First-principles data

Calculations on the (11-20) face of CaGa2P2 (P63/mmc, #194) (3.9 Å film) with PBE+D3 (remark: doubtful: it includes the strain energy of another functional's geometry) yield a γ_surf of 0.84 J/m². Calculations on the (111) face of CaF2-type CoSi2 (18.6 Å film) with MACE-MPA-0 (machine-learned potential) yield a γ_surf of 1.51 J/m². With PET-OMat-S (machine-learned potential), we obtain for the (100) surface of HfIrSi2 (Pmn21) (4.0 Å film) a γ_surf of 1.46 J/m². With PBE, we obtain for the (001) face of C49-TiSi2 (5.3 Å film) (remark: doubtful: it includes the strain energy of another functional's geometry) a γ_surf of 1.74 J/m². With PET-OMAD-S (machine-learned potential), we obtain for the (100) face of V3B2 (P4/mbm, #127) (8.6 Å film) a γ_surf of 3.95 J/m². Calculations on the (100) face of MgBi2O6 (P42/mnm, #136) (9.7 Å film) with r2SCAN yield a γ_surf of 1.14 J/m². With MACE-MPA-0 (machine-learned potential), we obtain for the (100) face of alpha-WP2 (11.2 Å film) a γ_surf of 1.61 J/m². Calculations on the (010) surface of NbW2Mo (Cmm2) (6.7 Å film) with CHGNet 0.3.0 (machine-learned potential) yield a γ_surf of 2.11 J/m².